Calculated properties

When a surface Hf atom (bonded to 6 O, and to O of the adsorbate; 1.9 Å below the adsorbate-free surface's top heavy atom) beside reacted hexafluoroacetylacetone (enol) (split into C5HF6O2 (on Hf) and H (on O)) on hydroxylated monoclinic HfO2(-111), with 2.3 terminal OH, 2.3 bridging OH and 2.3 H2O per nm² (coverage 0.76 per nm²) is calculated with r2SCAN ΔSCF on r2SCAN+rVV10 geometries (remark: its lab check passed, but had no case like this; other products may be lower; less sure for a transition metal in a compound), the Hf 4f7/2 binding energy shift relative to the substrate peak is 0.48 eV, the Hf 4f7/2 BE shift from the substrate line (initial-state part only) is 0.37 eV and the core-hole screening contribution to the Hf 4f7/2 BE shift relative to the substrate signal is 0.11 eV.